DFT results

crystal; space group; method; formation energy from the elements [eV per atom]
NbCrSi; P-62m; GGA-PBEsol; -0.6